compound; case; method; remark; total energy difference with respect to the Pca2_1 ferroelectric film [meV per formula unit]
tetragonal P42/nmc HfO2; in-plane cell vectors of the polar phase's (011) plane scaled by -1% biaxial strain, own orientation of lowest energy; DFT-LDA; "the same calculation in r2SCAN+rVV10 missed its lab check; the tetragonal cell is distorted, and is tetragonal only on average"; 57.6